Calculated properties

| compound | space group | system | functional | remark | result |
|---|---|---|---|---|---|
| 3C-SiC | - | B_C, 3C polytype, charge +1, spin 1, about C3v symmetry | HSE06 | such values missed their lab check; the ground state is unsure; not corrected for spin contamination | spin-spin dipolar zero-field splitting parameter D 3476 MHz; magnitude of the spin-spin contribution to the fine-structure parameter E 0.00 MHz |
| gas-phase dissociation AlCl(OiPr)⁺ (rearranged) → AlCl + OiPr⁺ (rearranged) | - | - | ωB97M-V//ωB97X-D3(BJ) | not checked against measurements; unsure, as CCSD(T) disagrees | dissociation energy D_0 1.29 eV |
| bond-breaking step that turns adsorbed CNH into adsorbed CN plus hydrogen adatom on Si/Ti-terminated Ti5Si3(0001) | - | - | harmonic transition-state theory on optB88-vdW//rev-vdW-DF2 | the same calculation in rev-vdW-DF2 missed its lab check on barriers; the program warned about an electronic state | 200 °C forward rate constant, log10(k/s⁻¹) 4.3; 300 °C forward rate constant, log10(k/s⁻¹) 6.0; 400 °C forward rate constant, log10(k/s⁻¹) 7.1; log10 kb (s⁻¹ per site, unit coverages) at 300 °C -5.7 |
| amorphous Ga2O3 | - | Ga atom (with a share of the trapped electrons; neighbours O at 1.88, 1.91 and 1.95 Å; nearest metal Ga at 2.51 Å; 3.58 Å from the defect) at interstitial H (charge -1; as a hydroxyl; nearest metals Ga at 2.4 Å, Ga at 2.6 Å, Ga at 2.7 Å, Ga at 2.8 Å and Ga at 2.9 Å) | r2SCAN ΔSCF | not checked against measurements; a learned potential made the glass; metals trap two of the electrons, and in HSE06 such forms are almost never as stable as charge +1; includes a lasting rearrangement of the glass; without the cell's charged background, about 0.2 eV higher per unit of positive charge | XPS chemical shift ΔEb of the Ga 2p level relative to its mean in the defect-free film -0.20 eV |
| the gas-phase dissociation BMe2(PH3) → BMe2 + PH3 | - | - | r2SCAN-D4//ωB97X-D3(BJ) | not checked against measurements | dissociation energy at 0 K 1.01 eV |
| Lu5Ir3 | P63/mcm, no. 193 | r2SCAN structure | r2SCAN+SOC + Boltzmann transport with a constant mean free path | the same calculation in r2SCAN missed its lab check; the mean Hall coefficient's sign depends on the scattering that is assumed; may not be converged | ordinary RH (B ∥ a, B → 0, 295 K) -1.31 ×10⁻¹⁰ m³/C; initial slope dρ_H/dB of the ordinary Hall resistivity at 295 K for B ∥ c (negative if electron-like) 4.97 ×10⁻¹⁰ m³/C; directional mean of the ordinary Hall coefficient for ωcτ ≪ 1 at 295 K (RH < 0 for electrons) 0.784 ×10⁻¹⁰ m³/C |
| unfunctionalized hexagonal La2O3(0001) | - | reaction La* + HCOOH(g) → La(HCOO)* + H* (on O) at a top La atom (originally bonded to 6 O), 1.20 nm² cell | r2SCAN+rVV10 | not checked against measurements | reaction energy of the ligand uptake step -1.96 eV |
| free-standing wz-AlN(0001) (bulk space group P6_3mc, thickness of 6 cation layers) | - | 2×2 cell, with 2 × (OH⁻ added on the positive face and H⁺ added on the negative face) per 33 Å² cell | r2SCAN+rVV10 | not checked against measurements; unsure, as the film's gap is nearly or fully closed in r2SCAN+rVV10; includes the effect of the field from its faces' net charge | slab energy in excess of the bulk crystal and free H2O at 0 K, divided by the total area of both surfaces 1.050 J/m2; formation energy from bulk wurtzite (P63mc) and free H2O molecules at 0 K 182.0 meV per cation; reaction energy relative to the bare film per pair of charges added to the surfaces, with uptake of H2O (negative if favorable) -6.142 eV |
| fully H-covered Si(110) surface (one terminal H per first-layer Si) | - | band of the antisymmetric Mo-O stretch of O bonded to Mo (one mode per cell) at the reacting site after the step Si-H* + MoO2Cl2 → Si-MoO2Cl* + HCl, 1.3 nm² cell | r2SCAN+rVV10 | the product may have lower forms | wave number (harmonic) 976 cm^-1; ω_harm (D in place of H) 976 cm^-1 |
| Si dangling bond back-bonded to two O atoms and one Si atom near the SiO2/Si0.75Ge0.25(110) interface (Si0.75Ge0.25 strained to Si) | - | 1.4 Å into the amorphous SiO2 from interface 1, total charge 0, reaction: Si-H → bare Si + H in a nearby bond | r2SCAN + harmonic transition-state theory | one path at one site in one model; the bonds that change differ from those named; a lower spin state wasn't relaxed; only H's modes are counted, with one too many at the saddle; no tunnelling; the same calculation in HSE06 missed its lab check | ratio of forward rate constants for H and D, kf(H)/kf(D), at 125 °C 1.6; ratio of forward rate constants for H and D, kf(H)/kf(D), at 400 °C 1.2; kH/kD for the reverse reaction at 125 °C 1.4; kH/kD for the reverse reaction at 400 °C 1.2 |
| ScAl7N8 | Cm | S on N's site, an ordered alloy, on the 2a site with 4 Al neighbours at a mean 1.94 Å | r2SCAN with HSE06 band edges + a polaron self-interaction correction | the host's gap may be too narrow; this method missed its lab check | trap level Et − Ev (0/+1) 4.91 eV; trap depth Ec − Et (0/+1) 0.44 eV |
| SiBr2Cl2_ads → SiBr2Cl_ads + Cl_ads on silicon-terminated TaSi2(10-12) | - | - | rev-vdW-DF2 | this method missed its lab check | activation barrier relative to the adsorbed reactant 0.59 eV; apparent activation barrier, referenced to the gas-phase reactant 0.12 eV |
| pristine Ru(0001) | - | Si atom (in Cl2Si; bonded to 2 Cl, and to 3 Ru of the surface) of reacted SiH2Cl2 (split into Cl2Si (on Ru) and 2 × H (on Ru)), coverage 0.99 per nm² | r2SCAN on r2SCAN+rVV10 geometries | other products may be lower | ground-state partial charge on Si from Bader analysis 1.67 e; Bader charge of Si with the core hole (hole charge included) 0.76 e; gain in QTAIM electron population of the adsorbate due to the core hole (exaggerates the charge transfer) 1.48 |
| amorphous Al2O3 with 7.2 OH per nm² | - | reaction C2H5O* + H2O → EtOH + OH* at a full inhibitor layer of ethanol (bound by EtOH + OH* → C2H5O* + H2O; 5.4 per nm²), 1.11 nm² cell, gas at 10 Pa | transition-state theory on optB88-vdW//r2SCAN+rVV10 | r2SCAN+rVV10 missed its lab check on layers' densities and losses; one patch of a glass that a learned potential made; the reference surface relaxed to a lower form; the slab has a lower form | Arrhenius Ea of the reaction from the adsorbed state at 250 °C 0.78 eV; log10[k(250 °C)/s⁻¹] for the adsorbed precursor state reacting 4.8; log10 of the backward rate constant (s⁻¹) at 250 °C 12.4; log10 of the reaction probability at 250 °C -4.3 |
| gas-phase DEA reaction RuF2(OH) + e⁻ → RuF(OH)⁻ + F | - | - | ωB97M-V//ωB97X-D3(BJ) | not checked against measurements | minimum energy thermochemically required for the reaction at 0 K 1.74 eV |
| gas-phase protolysis Pt(MeCp)(CH3)3 + CH3CH(CH3)OH → Pt(CH3CH(CH3)O)(MeCp)(CH3)2 + CH4 | - | - | ωB97M-V//ωB97X-D3(BJ) | this method missed its lab check on transition metals' reaction enthalpies | enthalpy of reaction at 298 K 22.6 kJ/mol; reaction free energy ΔG at 100 °C and 1 bar 46.3 kJ/mol; reaction free energy ΔG at 200 °C and 1 bar 52.6 kJ/mol; reaction free energy ΔG at 300 °C and 1 bar 58.9 kJ/mol; reaction free energy ΔG at 400 °C and 1 bar 65.3 kJ/mol |